DFT results

| compound | space group | theory | real part of the dielectric function at 633 nm | optical dielectric constant (imaginary part, 633 nm) |
|---|---|---|---|---|
| Mg4 Nb1 Pd5 | P4/mmm, #123 | r²SCAN | -11 | 17 |
| Au8 Mg3 | C2/m, #12 | r²SCAN | -17 | 10 |
| Ca2 Ga4 Pd3 Rh1 | P-4m2, #115 | r²SCAN | -12 | 14 |
| In1 Pd4 Pt4 | I4/mmm, #139 | r²SCAN | -15 | 18 |
| Rh1 V3 | Pm-3n, #223 | r²SCAN | -15 | 42 |
| Mg2 Pt1 | Pnma, #62 | r²SCAN | -17 | 15 |
| Bi4 La1 Sc1 Y2 | P2/m, #10 | r2SCAN+rVV10 | 9.1 | 14 |
| Sc4GeC2As | P-6m2 | r²SCAN | 1.2 | 17 |
| Pd7 Sn3 | C2/m, #12 | r²SCAN | -7.1 | 19 |
| N3 Sc1 Zr2 | P-3m1, #164 | r²SCAN | -8.5 | 2.0 |
| Bi5 La3 Ti1 | P6_3/mcm, #193 | r2SCAN+rVV10 | 4.4 | 19 |
| Ir1 O1 Y3 | Cmcm, #63 | r²SCAN | 1.6 | 11 |
| RhPtAg | P4/nmm | r²SCAN | -20 | 25 |
| Cu1 Fe1 Rh2 | Fm-3m, #225 | r²SCAN | -6.3 | 33 |
| Au3 Ba2 Ga1 Ge4 | P-4m2, #115 | r²SCAN | -2.2 | 15 |
| Ga1 Si1 Ti2 | P2_1/m, #11 | r²SCAN | 5.2 | 21 |
| Ca1 Ge1 Ir1 | Pnma, #62 | r²SCAN | 1.9 | 15 |
| Cu1 Mg8 Pt2 | C2/m, #12 | r²SCAN | -19 | 14 |
| B3 N1 Ti3 | Cmcm, #63 | r²SCAN | 2.2 | 22 |
| Al6 Cu1 Ga2 | Immm, #71 | r²SCAN | 27 | 35 |
| Ca2 Ge3 Zn6 | P-62m, #189 | r²SCAN | 17 | 19 |
| Cu1 Pd1 Si2 Sr1 | I-4m2, #119 | r²SCAN | -6.1 | 9.0 |
| Ir1 Ti1 V2 | F-43m, #216 | r²SCAN | 0.74 | 35 |
| Au2 Ga1 Mg8 | Immm, #71 | r²SCAN | -12 | 30 |